- C15 NbCr2 [Fd-3m]: PBEsol site-resolved spin magnetic moment of Nb 0.00 μ_B, site-resolved spin magnetic moment of Cr 0.00 μ_B